NbV₃Au₂ (space group No. 2) | SevenNet-l3i5 (machine-learned potential) (remark: doubtful: the cell and its end members may not have kept one structure) | energy of mixing from V2Au and Nb2Au in the C2/m structure -12.96 meV/atom